Simulation summary

[PBEsol] Nb₃Mo₃Al₂ (R32, rhombohedral), +2% biaxial strain parallel to (0001): density of states N(E) averaged over approximately E_F ± 0.2 eV = 0.917 states/eV per atom, total energy per atom referenced to zero strain = 11.02 meV atom⁻¹, direction-averaged in-plane stress σ_ip (positive for tension) = 5.690 GPa
[rigid-ion Morse (force field)] ordered Sn₀.₇₅Ge₀.₂₅O₂ (P2, monoclinic), +1% axial strain in the [010] direction: total energy per atom referenced to zero strain = 0.916 meV atom⁻¹, uniaxial stress (tension positive) = 2.616 GPa
[r²SCAN] Ba₂TiSnO₆ (P4/mmm, tetragonal), -0.75% biaxial strain parallel to (001): computed bandgap = 3.12 eV
[PBE] CdZnPt₂F₁₂ (P1̄, triclinic), -4.5% (001) biaxial strain, out-of-plane dimension fixed: avg. NN distance r_NN = 1.979 Å, distance from cadmium to the closest atom in its first coordination shell = 2.232 Å, longest center-to-vertex distance in the Cd coordination polyhedron = 2.241 Å